Calculated properties

compound & space group & case & method & remark & result \\
\hline
LiBiO$_3$ (lithium bismuth oxide) & R$\bar{3}$c & - & PBEsol & - & G$_{Hill}$ 64.24 GPa; Young's modulus E in the Hill approximation 162.7 GPa; second-order elastic constant C$_{11}$ 206.4 GPa; second-order elastic constant C$_{12}$ 76.18 GPa; second-order elastic constant C$_{13}$ 79.13 GPa \\
CoF$_2$ (cobalt fluoride) & P4$_2$/mnm & -0.8% biaxial strain in the (001) plane & SevenNet-l3i5 (machine-learned potential) & without LO-TO splitting & maximum zone-center phonon frequency (no LO-TO splitting) 441 cm-1 \\
Hf$_3$GeO$_8$ & Cmmm & - & r2SCAN & - & mean atomic volume 10.3 Å³/atom \\
NiAl$_3$ intermetallic & R$\bar{3}$m & - & PBEsol & - & DOS within ~0.2 eV of E$_F$ 0.318 states/eV per atom; ⟨v$_F$⟩ 6.616 10⁵ m/s \\